At the PBEsol+SOC level, CaPt6B2 (calcium platinum boride) (space group P6/mmm) (pressurized to 3 GPa) shows an average DOS within approximately ±0.2 eV of the Fermi level of 0.307 states/eV per atom.
At the HSE06 hybrid DFT level, Sr2Fe2BiSbN (space group Cm) (keeping the Sr2Fe2BiAsN lattice) shows an average DOS within approximately ±0.2 eV of the Fermi level of 0.102 states/eV per atom, a spin polarization near the Fermi level of -0.82 % and a maximum spin magnetic moment on a single atom of 2.864 Bohr magnetons.